Calculated properties

At the HSE06 level, HfPbO4 [P-4m2, tetragonal] shows a calculated E_g (direct) of 1.759 eV.